First-principles data

formula  symmetry  case  theory  remark  formation energy E_f [eV]
ordered PbS0.75Se0.25  No. 10  V_{S}^× defect (site 2 of 3), 32-atom supercell, elemental reference states  optB88-vdW  doubtful: it includes the strain energy of another functional's geometry  2.59
AuLaOS  No. 67  V_{La}^× defect, 32-atom supercell, elemental reference states  r²SCAN+D4  -  11.13
InPd6Sb  No. 187  N_{i}^× defect, 24-atom supercell, elemental reference states  LAK  doubtful: it includes the strain energy of another functional's geometry  3.18
Sn3Ir4La2Ge  No. 115  H_{i}^× defect, 30-atom supercell, elemental reference states  DFT (PBEsol)  -  -0.23
Ni4Pd4Pt  No. 139  O_{i}^× defect, 27-atom supercell, elemental reference states  r²SCAN+rVV10  -  0.06
Zn2CuAg  No. 119  Ag_{Zn}^× defect (site 1 of 2), 36-atom supercell, elemental reference states  r²SCAN+SOC  -  0.29
Zn7PdCa2  No. 115  B_{i}^× defect, 30-atom supercell, elemental reference states  PET-OMat-S (machine-learned potential)  -  1.29
MgAu5Bi  P4/mmm  neutral Au-on-Bi antisite, 28-atom cell, from the pure elements  hybrid DFT (HSE06)  doubtful: it includes the strain energy of another functional's geometry  0.30
AlIn2As2Sb  No. 1  V_{As}^× defect (site 3 of 4), 24-atom supercell, elemental reference states  hybrid DFT (HSE06)  doubtful: it includes the strain energy of another functional's geometry  2.52
Zn5AuPd4  No. 123  V_{Zn}^× defect (site 1 of 3), 40-atom supercell, elemental reference states  MACE-MPA-0 (machine-learned potential)  -  1.46
Fe2Ge3  No. 116  V_{Fe}^× defect (site 3 of 3), 40-atom simulation cell, Ge-rich chemical potentials  DFT (PBEsol)  -  1.26
Sn3S2Se4  -  Se_{Sn}^× defect (next to 4 S and 2 Se) in a sheet, 27-atom supercell, elemental reference states  MACE-MPA-0 (machine-learned potential)  -  2.02
TiNb2HfO8  No. 5  V_{O}^× defect (next to 2 Nb and 1 Ti), 36-atom supercell, elemental reference states  DFT (PBEsol)  doubtful  4.25
Bi2SrO6  No. 162  V_{Bi}^× defect, 27-atom supercell, elemental reference states  PET-OMat-S (machine-learned potential)  -  8.19
TiSc5As6  No. 12  As_{i}^× defect, 36-atom supercell, elemental reference states  r²SCAN+SOC  doubtful: it includes the strain energy of another functional's geometry  4.26
TlPd3H  No. 221  V_{Pd}^× defect, 40-atom supercell, elemental reference states  hybrid DFT (HSE06)  doubtful: it includes the strain energy of another functional's geometry  1.10